When an isolated sheet of O3Sn2Zn is calculated with HSE03, the computed smallest direct gap is 3.010 eV. When AlO3Y (R32, #155) is calculated with HSE06@PBE, the computed smallest direct gap is 6.014 eV.